DFT results

Task: estimate the PET-OMAD-S+D3(BJ) (machine-learned potential) result for LiSbTe2 (space group R-3m).
Answer: formation energy -0.45 eV atom⁻¹

Task: estimate the PET-OMat-S (machine-learned potential) result for ZnCd$_{2}$Se$_{2}$Te (space group I$\bar{4}$m2).
Answer: formation energy -0.57 eV atom⁻¹

Q: What does MACE-MPA-0 (machine-learned potential) give for HfPdCu4 (space group F-43m)?
A: The formation energy is -0.31 eV atom⁻¹.

Q: What does r²SCAN give for Nb2Ga5Pd (space group C222)?
A: The formation energy is -0.35 eV atom⁻¹.

Task: estimate the r²SCAN result for SnCs$_{2}$Cl$_{4}$Br$_{2}$ (space group I4/mmm).
Answer: formation energy -1.72 eV atom⁻¹

Task: estimate the HSE06 result for NaLiSO$_{4}$ (space group I$\bar{4}$).
Answer: formation energy -2.00 eV atom⁻¹

Task: estimate the SOGGA result for In$_{2}$GeO (space group I$\bar{4}$2d).
Answer: formation energy -0.44 eV atom⁻¹

Q: What does PBEsol give for AuNb$_{2}$C (space group R$\bar{3}$m)?
A: The formation energy is -0.48 eV atom⁻¹.

Task: estimate the r²SCAN result for NbAu$_{3}$Se$_{2}$STe (space group Cm).
Answer: formation energy -0.38 eV atom⁻¹

Task: estimate the r²SCAN result for Ag$_{2}$Si (space group P4/nmm).
Answer: formation energy 0.33 eV atom⁻¹

Q: What does PET-MAD-S 1.6 (machine-learned potential) give for Cd$_{2}$LiNaI$_{6}$ (space group Cm)?
A: The formation energy is -1.13 eV atom⁻¹.

Q: What does optB86b-vdW give for Ca$_{4}$N$_{2}$HCl (space group R$\bar{3}$m) (remark: doubtful: it includes the strain energy of another functional's geometry)?
A: The formation energy is -1.39 eV atom⁻¹.

Q: What does RPA@r2SCAN give for GaIrTiMg (space group F$\bar{4}$3m) (remark: doubtful: it includes the strain energy of another functional's geometry)?
A: The formation energy is -0.59 eV atom⁻¹.

Q: What does HSE06 give for Ge$_{3}$Si$_{7}$ (space group I$\bar{4}$m2)?
A: The formation energy is 0.01 eV atom⁻¹.

Task: estimate the PET-OMat-S (machine-learned potential) result for Pd$_{3}$W$_{2}$Nb (space group P4/mmm).
Answer: formation energy -0.02 eV atom⁻¹

Task: estimate the vdW-DF3-opt2 result for VHfTa$_{2}$N$_{4}$ (space group P4mm) (remark: doubtful: it includes the strain energy of another functional's geometry).
Answer: formation energy -1.32 eV atom⁻¹

Q: What does PBEsol give for Pd$_{2}$LaSrAs$_{2}$ (space group P$\bar{3}$m1)?
A: The formation energy is -1.13 eV atom⁻¹.

Task: estimate the rev-vdW-DF2 result for Al$_{2}$SrS$_{4}$ (space group I422).
Answer: formation energy -1.61 eV atom⁻¹

Q: What does rev-vdW-DF2 give for Ca5As8 (space group C2/m) (remark: doubtful: it includes the strain energy of another functional's geometry)?
A: The formation energy is -0.84 eV atom⁻¹.

Q: What does PBEsol give for VWCN (space group R-3m)?
A: The formation energy is -0.40 eV atom⁻¹.

Task: estimate the PBEsol result for Ca2CuPt3 (space group R-3m).
Answer: formation energy -0.80 eV atom⁻¹

Task: estimate the rSCAN result for ScSbTe (space group P4/nmm).
Answer: formation energy -0.91 eV atom⁻¹

Q: What does vdW-DF give for Sn$_{2}$Cd$_{2}$MgSe$_{5}$ (space group R3m)?
A: The formation energy is -0.69 eV atom⁻¹.

Task: estimate the r²SCAN result for ZnZr$_{3}$ (space group I4/mmm).
Answer: formation energy -0.13 eV atom⁻¹